compound & symmetry & system & functional & remark & result \\
\hline
MoN & Pnma & Pt_{i} diffusion, lattice constants b < c < a & r2SCAN & - & Bader charge of Pt (in the lowest state) -0.91 e; magnetic moment of Pt (in the lowest state) 0 μB; relaxation volume (in the lowest state) 24.7 Å³; shortest Pt-Mo distance (in the lowest state) 2.40 Å; shortest Pt-N distance (in the lowest state) 2.72 Å \\
bare Pt(111) & - & surface Pt atom (bonded to 9 Pt, and to Ge of the adsorbate; 0.1 Å above the adsorbate-free surface's top heavy atom) beside the adsorbed product of the step GeH4 → GeH3* + H*, coverage 0.94 per nm² & r²SCAN on r²SCAN+rVV10 geometries & the program warned about the relaxation's electronic state; the product may have lower forms & Bader charge of Pt (ground state) -0.25 e; Bader charge of Pt (with the core hole, counting its charge) -0.19 e \\